Compound, Symmetry, Method, Remark, Result
Sb18IF53, P1, optB86b-vdW, -, density 4.55 g/cm³; energy above competing phases 17 meV/atom
Ca4In2Te5, P-3m1, r²SCAN, -, density 4.64 g/cm³; energy above competing phases 45 meV/atom; cohesive energy 3.67 eV/atom
Cs3Al12O5N9, P-42m, r2SCAN+rVV10, -, net magnetic moment 0.00 μB per atom
Dy2ZnGa2O7, Pnnm, HSE, 4f levels left out, calculated least direct gap 4.31 eV